DFT results

Crystal & Space group & Theory & Remark & a-axis phonon-limited resistivity at 673 K [μΩ-cm] & Electron-phonon resistivity at 673 K along [010] [μΩ-cm] & Electron-phonon resistivity at 673 K along [001] [μΩ-cm] & Direction-averaged phonon-limited resistivity at 673 K [μΩ-cm] \\
\hline
orthorhombic YCoGe$_2$ & Cmcm, No. 63 & r2SCAN+SOC + Boltzmann transport & the same calculation in r2SCAN missed its lab check & 42.8 & 148 & 34.6 & 50.8 \\